DFT results

Task: estimate the PBE0-D3(BJ)//ωB97X-D3(BJ) result for gaseous MoCp(CO)⁺ (triplet, cation of: carbonyl(cyclopentadienyl)molybdenum) (remark: the singlet is spin-contaminated, so the true gap is probably about twice this).
Answer: triplet-to-singlet electronic energy change 0.26 eV

Task: estimate the r2SCAN-D4//ωB97X-D3(BJ) result for gaseous RuHCl2⁺ (triplet, cation of: dichlorohydridoruthenium) (remark: the singlet is spin-contaminated, so the true gap is probably about twice this).
Answer: triplet-to-singlet electronic energy change 0.30 eV

Task: estimate the ωB97M-V//ωB97X-D3(BJ) result for gaseous PtOCl⁻ (triplet, anion of: chlorooxoplatinum) (remark: the singlet is spin-contaminated, so the true gap is probably about twice this).
Answer: triplet-to-singlet electronic energy change 0.35 eV

Task: estimate the r2SCAN-D4//ωB97X-D3(BJ) result for gaseous CrOCl⁺ (triplet, cation of: chlorooxochromium) (remark: the singlet is spin-contaminated, so the true gap is probably about twice this; a ground state's spin is unsure).
Answer: triplet-to-singlet electronic energy change 0.26 eV

Task: estimate the ωB97M-V//ωB97X-D3(BJ) result for gaseous IrCl2⁻ (triplet, anion of: iridium dichloride) (remark: the singlet is spin-contaminated, so the true gap is probably about twice this).
Answer: triplet-to-singlet electronic energy change 0.40 eV

Q: What does ωB97M-V//ωB97X-D3(BJ) give for gaseous WI3⁺ (triplet, cation of: tungsten triiodide) (remark: the singlet is spin-contaminated, so the true gap may differ much; a ground state's spin is unsure)?
A: The triplet-to-singlet electronic energy change is 0.13 eV.

Task: estimate the ωB97M-V//ωB97X-D3(BJ) result for gaseous W(OH)3⁻ (triplet, anion of: trihydroxotungsten) (remark: the singlet is spin-contaminated, so the true gap is probably about twice this).
Answer: triplet-to-singlet electronic energy change 0.41 eV

Q: What does ωB97M-V//ωB97X-D3(BJ) give for gaseous MoOF3⁻ (triplet, anion of: trifluorooxomolybdenum) (remark: the singlet is spin-contaminated, so the true gap is probably about twice this)?
A: The triplet-to-singlet electronic energy change is 0.32 eV.

Q: What does PBE0-D3(BJ)//ωB97X-D3(BJ) give for gaseous MoCpF (name: (cyclopentadienyl)fluoromolybdenum) (remark: the singlet is spin-contaminated, so the true gap is probably about twice this)?
A: The triplet-to-singlet electronic energy change is 0.20 eV.

Task: estimate the B2GP-PLYP-D3(BJ)//ωB97X-D3(BJ) result for gaseous WClBr2⁺ (triplet, cation of: dibromochlorotungsten) (remark: the singlet is spin-contaminated, so the true gap may differ much; a ground state's spin is unsure).
Answer: triplet-to-singlet electronic energy change 0.07 eV

Q: What does r2SCAN-D4//ωB97X-D3(BJ) give for gaseous OsCp⁻ (triplet, anion of: (cyclopentadienyl)osmium) (remark: the singlet is spin-contaminated, so the true gap is probably about twice this; a ground state's spin is unsure)?
A: The triplet-to-singlet electronic energy change is 0.07 eV.

Q: What does ωB97M-V//ωB97X-D3(BJ) give for gaseous MeCp⁺ (triplet, cation of: methylcyclopentadienyl radical) (remark: the singlet is spin-contaminated, so the true gap may differ much; a ground state's spin is unsure)?
A: The triplet-to-singlet electronic energy change is -0.04 eV.

Task: estimate the ωB97M-V//ωB97X-D3(BJ) result for gaseous Ni(NH2)⁻ (triplet, anion of: amidonickel) (remark: the singlet is spin-contaminated, so the true gap is probably about twice this; a ground state's spin is unsure).
Answer: triplet-to-singlet electronic energy change 0.16 eV

Q: What does r2SCAN-D4//ωB97X-D3(BJ) give for gaseous NiBr(NH2) (name: amidobromonickel) (remark: the singlet is spin-contaminated, so the true gap is probably about twice this)?
A: The triplet-to-singlet electronic energy change is 0.47 eV.

Task: estimate the r2SCAN-D4//ωB97X-D3(BJ) result for gaseous NbO⁻ (triplet, anion of: niobium monoxide) (remark: the singlet is spin-contaminated, so the true gap is probably about twice this).
Answer: triplet-to-singlet electronic energy change 0.12 eV

Task: estimate the r2SCAN-D4//ωB97X-D3(BJ) result for gaseous NiF⁺ (triplet, cation of: nickel monofluoride) (remark: the singlet is spin-contaminated, so the true gap is probably about twice this).
Answer: triplet-to-singlet electronic energy change 0.55 eV